First-principles data

* solid ZrCl4, chain structure, space group P2/c, 2 formula units per primitive cell: rev-vdW-DF2 (remark: this method missed its lab check on differences between like compounds; melting and decomposition are ignored; this functional's sublimation energies depend on the pseudopotentials) log10 of the 25 °C saturation vapor pressure in Pa -2.1, log10 of the 75 °C saturation vapor pressure in Pa 0.3, log10 of the 125 °C saturation vapor pressure in Pa 2.1, log10 of the 175 °C saturation vapor pressure in Pa 3.5, T_sub at a vapor pressure of 1 Torr 398 K
* Ru(C6H4F3S)(C5H5)(s), molecular crystal, space group P-1, 2 formula units per primitive cell: r2SCAN+rVV10//rev-vdW-DF2 (remark: the same calculation in rev-vdW-DF2 missed its lab check on differences between like compounds; melting and decomposition are ignored) log10 of the 25 °C saturation vapor pressure in Pa -1.2, log10 of the 75 °C saturation vapor pressure in Pa 1.3, log10 of the 125 °C saturation vapor pressure in Pa 3.1, T_sub at a vapor pressure of 1 Torr 369 K
* solid Ru(C6H4N)(C5H5) (C6H4N has SMILES [N-]=C=C1C=CC=C1), molecular crystal, space group P212121, 4 formula units per primitive cell, hypothetical packing copied from the Fe analogue: PBE0-D4//rev-vdW-DF2 (remark: the same calculation in rev-vdW-DF2 missed its lab check on differences between like compounds; melting and decomposition are ignored; this method overstates metal-organics' vapor pressures, on average over tenfold) log10 of the 25 °C saturation vapor pressure in Pa -0.2, log10 of the 50 °C saturation vapor pressure in Pa 1.0, log10 of the 100 °C saturation vapor pressure in Pa 3.0, log10 of the 150 °C saturation vapor pressure in Pa 4.4, T_sub at a vapor pressure of 1 Torr 350 K
* solid Hf2(NMe2)8, molecular crystal, space group C2/c, 2 formula units per primitive cell: r2SCAN+rVV10//rev-vdW-DF2 (remark: the same calculation in rev-vdW-DF2 missed its lab check on differences between like compounds; melting and decomposition are ignored; a very soft mode may overstate the entropy and pressure) log10 of the -50 °C saturation vapor pressure in Pa -5.7, log10 of the 0 °C saturation vapor pressure in Pa -0.9, log10 of the 25 °C saturation vapor pressure in Pa 0.9, log10 of the 50 °C saturation vapor pressure in Pa 2.4, T_sub at a vapor pressure of 1 Torr 319 K
* solid Ru(C9H12)(C10H8) (C9H12 has SMILES C1=CC2CC=CC(C1)C2, C10H8 has SMILES c1ccc2ccccc2c1), molecular crystal, space group P-1, 2 formula units per primitive cell: PBE0-D4//rev-vdW-DF2 (remark: the same calculation in rev-vdW-DF2 missed its lab check on differences between like compounds; melting and decomposition are ignored; this method overstates metal-organics' vapor pressures, on average over tenfold) log10 of the 25 °C saturation vapor pressure in Pa -2.4, log10 of the 100 °C saturation vapor pressure in Pa 1.3, log10 of the 150 °C saturation vapor pressure in Pa 3.0, log10 of the 200 °C saturation vapor pressure in Pa 4.4, T_sub at a vapor pressure of 1 Torr 395 K
* solid Sn(PMe3)2Cl4, molecular crystal, space group P21/c, 2 formula units per primitive cell: PBE0-D4//rev-vdW-DF2 (remark: the same calculation in rev-vdW-DF2 missed its lab check on differences between like compounds; melting and decomposition are ignored; this method overstates metal-organics' vapor pressures, on average over tenfold; a very soft mode may overstate the entropy and pressure) log10 of the 25 °C saturation vapor pressure in Pa -7.0, log10 of the 200 °C saturation vapor pressure in Pa 2.0, log10 of the 250 °C saturation vapor pressure in Pa 3.4, log10 of the 300 °C saturation vapor pressure in Pa 4.6, T_sub at a vapor pressure of 1 Torr 478 K
* solid Ga2(C2H7N2)2H4 (C2H7N2 has SMILES CN(C)[NH-]), molecular crystal, space group Cc, 2 formula units per primitive cell: r2SCAN+rVV10//rev-vdW-DF2 (remark: the same calculation in rev-vdW-DF2 missed its lab check on differences between like compounds; melting and decomposition are ignored) log10 of the 25 °C saturation vapor pressure in Pa -1.3, log10 of the 75 °C saturation vapor pressure in Pa 1.2, log10 of the 125 °C saturation vapor pressure in Pa 3.0, T_sub at a vapor pressure of 1 Torr 371 K
* solid Cu2(C6H10)2(C2O4) (C6H10 has SMILES CCC#CCC, C2O4 has SMILES O=C([O-])C(=O)[O-]), molecular crystal, space group P21/c, 2 formula units per primitive cell: rev-vdW-DF2 (remark: this method missed its lab check on differences between like compounds; melting and decomposition are ignored; this method overstates metal-organics' vapor pressures, on average over tenfold; this functional's sublimation energies depend on the pseudopotentials) log10 of the 25 °C saturation vapor pressure in Pa -9.1, log10 of the 150 °C saturation vapor pressure in Pa -0.3, log10 of the 200 °C saturation vapor pressure in Pa 1.9, log10 of the 250 °C saturation vapor pressure in Pa 3.7, T_sub at a vapor pressure of 1 Torr 479 K
* Re(C5H5)(CO)3(s), molecular crystal, space group P21/c, 4 formula units per primitive cell, hypothetical packing copied from the Mn analogue: rev-vdW-DF2 (remark: this method missed its lab check on differences between like compounds; melting and decomposition are ignored; this method overstates metal-organics' vapor pressures, on average over tenfold; a very soft mode may overstate the entropy and pressure; this functional's sublimation energies depend on the pseudopotentials) log10 of the 25 °C saturation vapor pressure in Pa 0.4, log10 of the 75 °C saturation vapor pressure in Pa 2.5, log10 of the 125 °C saturation vapor pressure in Pa 4.1, T_sub at a vapor pressure of 1 Torr 337 K
* solid C10H32Si6 (SMILES C[SiH]1[Si](C)(C)[Si](C)(C)[SiH](C)[Si](C)(C)[Si]1(C)C), molecular crystal, space group P21/c, 2 formula units per primitive cell: PBE0-D4//rev-vdW-DF2 (remark: the same calculation in rev-vdW-DF2 missed its lab check on differences between like compounds; melting and decomposition are ignored) log10 of the 25 °C saturation vapor pressure in Pa 0.8, log10 of the 50 °C saturation vapor pressure in Pa 2.1, log10 of the 100 °C saturation vapor pressure in Pa 4.1, log10 of the 150 °C saturation vapor pressure in Pa 5.6, T_sub at a vapor pressure of 1 Torr 324 K
* solid In3(C2H6Sb)3(Me)6 (C2H6Sb has SMILES [CH3][Sb-][CH3]), molecular crystal, space group P21/c, 4 formula units per primitive cell: r2SCAN+rVV10//rev-vdW-DF2 (remark: the same calculation in rev-vdW-DF2 missed its lab check on differences between like compounds; melting and decomposition are ignored; a very soft mode may overstate the entropy and pressure) log10 of the 25 °C saturation vapor pressure in Pa -5.0, log10 of the 50 °C saturation vapor pressure in Pa -2.8, log10 of the 100 °C saturation vapor pressure in Pa 0.7, log10 of the 150 °C saturation vapor pressure in Pa 3.3, T_sub at a vapor pressure of 1 Torr 399 K
* In2I6(s), molecular crystal, space group P21/c, 2 formula units per primitive cell, hypothetical packing copied from the Ga analogue: rev-vdW-DF2 (remark: this method missed its lab check on differences between like compounds; melting and decomposition are ignored; the real compound may be bridged, and far less volatile; this functional's sublimation energies depend on the pseudopotentials) log10 of the 25 °C saturation vapor pressure in Pa -5.2, log10 of the 150 °C saturation vapor pressure in Pa 0.6, log10 of the 200 °C saturation vapor pressure in Pa 2.1, log10 of the 250 °C saturation vapor pressure in Pa 3.4, T_sub at a vapor pressure of 1 Torr 473 K